Simulation summary

crystal, system, theory, remark, average first-shell distance around selenium [Å], displacement of the Se atom from its ideal lattice site [Å], ⟨d_NN⟩ of the replaced atom in the pure host [Å]
"MoTe2 (2H polytype, P63/mmc) containing 5.4×10²⁰ Se atoms per cm³ on 2.08% of its Te lattice sites", "bulk van der Waals crystal, ordered neutral dopants, lattice fixed at undoped-host r2SCAN+rVV10 values, 3m site", r2SCAN+rVV10, not checked against measurements, 2.547, 0.22, 2.722